Simulation summary

Sb_Zr in a-Cu50Zr50, averaged over the different sites
functional: RPBE on r2SCAN geometries
remark: not checked against measurements; a learned potential made the glass; only 1 site gave a value; sites were chosen for an easy hop of the host's atom
binding energy with an adjacent zirconium vacancy, positive when binding is favorable: 0.10 eV
migration barrier into a neighboring Zr vacancy: 0.46 eV

Ag on Zr's site in amorphous Ni50Zr50, mean over sites
functional: RPBE on r2SCAN geometries
remark: not checked against measurements; a learned potential made the glass; only 1 site gave a value; sites were chosen for an easy hop of the host's atom
binding energy with an adjacent zirconium vacancy, positive when binding is favorable: -0.11 eV
migration barrier into a neighboring Zr vacancy: 0.36 eV